When an In atom (bonded to 5 O; 3.89 Å from the defect) at interstitial H (charge -1; as a hydroxyl; nearest metals Ga at 2.4 Å, Zn at 2.6 Å, In at 2.8 Å, Ga at 3.1 Å and Zn at 3.3 Å) in non-crystalline InGaZnO<sub>4</sub> is calculated with r²SCAN (remark: such values missed their lab check, which had only other elements; a learned potential made the glass; metals trap two of the electrons, and in HSE06 such forms are almost never as stable as charge +1; includes a lasting rearrangement of the glass), the C_Q(¹¹⁵In) is -218 MHz and the asymmetry η<sub>Q</sub> of the quadrupole coupling tensor is 0.89.